First-principles data

At the WC level, ordered Ta0.6Nb0.4C [I4/mmm, #139] (remark: doubtful: it includes the strain energy of another functional's geometry) shows a formation enthalpy of -0.66 eV per atom.

According to r²SCAN, Cs2Sn2Cl3Br3 [Pmm2] has a first-shell Br bond distance (max.) of 3.108 Å.